Formula; Space group; Case; Functional; Remark; Result
wurtzite GaN; P63mc; Co on Ga's site, in its lowest form at each charge; DD-r2SCAN; not checked against measurements; "minimum principal component of the elastic dipole tensor, charge state +1, Fermi level at the valence band maximum (positive for expansion) -2.1 eV; middle of the three eigenvalues of the elastic dipole P, charge state q = +1, Fermi level pinned at the VBM, P > 0 for expansion 1.0 eV; most positive principal value of the elastic dipole tensor for charge state +1, Fermi level pinned at the VBM (positive for an expansive defect) 1.0 eV"
Cu2O(100) model of the Cu native oxide, with 5.6 bridging OH sites per nm²; -; "reaction C2H3O2* + H2 → AcOH + H* at a full inhibitor layer of acetic acid (bound by AcOH + OH* → C2H3O2* + H2O; 5.6 per nm²), cell footprint 1.43 nm²"; optB88-vdW//r2SCAN+rVV10; "r2SCAN+rVV10 missed its lab check on layers' densities and losses; the reference surface relaxed to a lower form"; overall energy change of reaction from isolated reactants to isolated products 0.66 eV
the gas-phase dissociative electron attachment e⁻ + ZrF(NMe2) → Zr(NMe2)⁻ + F; -; -; r2SCAN-D4//ωB97X-D3(BJ); "not checked against measurements; a ground state's spin is unsure"; thermodynamic threshold (T = 0 K) 6.34 eV
asymmetric 47° (-3 7 -6)/(-3 1 -6) interface in a bicrystal of C11b MoSi2; -; -; LAK + Landauer transport; "the same calculation in r2SCAN missed its lab check on pure metals' clean boundaries; a lower structure may exist; sensitive to the cell, as the crystal has few channels"; "AR 38.8 fΩ m²; mean probability of electron backscattering into the (-3 7 -6) grain for incidence from that grain 81.0 %; mean probability of electron backscattering into the (-3 1 -6) grain for incidence from that grain 82.4 %; conductance per area from the Landauer formula 0.02104 ×10¹⁵ S/m²"
gaseous HfCp; -; name: (cyclopentadienyl)hafnium; B2GP-PLYP-D3(BJ)//ωB97X-D3(BJ); "not checked against measurements; spin-contaminated; more diffuse functions might bind the anion more"; "electron affinity E(optimized neutral) − E(optimized anion) 0.29 eV; VDE (anion) 0.26 eV"
gas-phase dissociative electron attachment e⁻ + InMeF → InF⁻ + CH3; -; -; PBE0-D3(BJ)//ωB97X-D3(BJ); not checked against measurements; thermodynamic threshold (T = 0 K) 0.25 eV
splitting of CH3NCH2* into CH3N* and CH2* on the CoSi2(111) surface with silicon as the outermost layer; -; -; optB88-vdW//rev-vdW-DF2; not checked against measurements; reaction energy E_rxn, non-interacting separate adsorbates 0.26 eV
cristobalite-like germanium diselenide; I-42d; La on the Ge site (LaGe); r2SCAN+rVV10; -; "number of singly occupied orbitals in the +1 charge state 0.0; number of singly occupied orbitals in the 0 charge state 1; number of singly occupied orbitals in the -1 charge state 0.0"